DFT results

C7H14CuN4S2 [P2_1, No. 4] / r2SCAN+rVV10 / second-order elastic constant C46 -0.5 GPa
C10H10N2NaO4ReS2 [P-1, No. 2] / r2SCAN+rVV10 / second-order elastic constant C44 13.1 GPa / second-order elastic constant C55 6.0 GPa / second-order elastic constant C66 8.4 GPa / second-order elastic constant C14 0.8 GPa / second-order elastic constant C15 -1.5 GPa / second-order elastic constant C16 0.8 GPa
LaRh2As [Cmcm] / r2SCAN meta-GGA / second-order elastic constant C11 190 GPa / second-order elastic constant C12 107 GPa / second-order elastic constant C13 94.2 GPa / second-order elastic constant C22 210 GPa / second-order elastic constant C23 116 GPa / second-order elastic constant C33 201 GPa
SmCoB5O10 [P2_1/c, No. 14] / r2SCAN+U / second-order elastic constant C46 -1.5 GPa
Mo2GaC [C2/m] / r2SCAN meta-GGA / second-order elastic constant C46 -2.3 GPa
NdPd2Si [Pnma, No. 62] / r2SCAN meta-GGA / second-order elastic constant C44 35.8 GPa / second-order elastic constant C55 55.4 GPa / second-order elastic constant C66 33.8 GPa
CuAuAl2Te4 [I-4, No. 82] / r2SCAN+rVV10 / second-order elastic constant C11 78.8 GPa / second-order elastic constant C12 47.9 GPa / second-order elastic constant C13 49.4 GPa / second-order elastic constant C33 77.9 GPa / second-order elastic constant C44 31.3 GPa / second-order elastic constant C66 32.0 GPa
Ta2C [Pnnm, No. 58] / r2SCAN meta-GGA / second-order elastic constant C44 121 GPa / second-order elastic constant C55 121 GPa / second-order elastic constant C66 181 GPa
C12H32N2O9 [C2, No. 5] / r2SCAN+rVV10 / second-order elastic constant C44 4.8 GPa / second-order elastic constant C55 9.4 GPa / second-order elastic constant C66 9.1 GPa / second-order elastic constant C15 1.5 GPa / second-order elastic constant C25 1.6 GPa / second-order elastic constant C35 -2.5 GPa
Zr4CoCu [P4/mcc] / r2SCAN meta-GGA / second-order elastic constant C11 149 GPa / second-order elastic constant C12 132 GPa / second-order elastic constant C13 80.9 GPa / second-order elastic constant C33 145 GPa / second-order elastic constant C44 22.3 GPa / second-order elastic constant C66 7.3 GPa
TiTa3(PO4)6 [P1, No. 1] / r2SCAN+U / second-order elastic constant C44 42.1 GPa / second-order elastic constant C55 40.6 GPa / second-order elastic constant C66 51.1 GPa / second-order elastic constant C14 12.0 GPa / second-order elastic constant C15 6.6 GPa / second-order elastic constant C16 2.4 GPa
C16H32N2O9 [C2, No. 5] / r2SCAN+rVV10 / second-order elastic constant C11 46.6 GPa / second-order elastic constant C12 14.2 GPa / second-order elastic constant C13 11.0 GPa / second-order elastic constant C22 45.4 GPa / second-order elastic constant C23 15.9 GPa / second-order elastic constant C33 35.5 GPa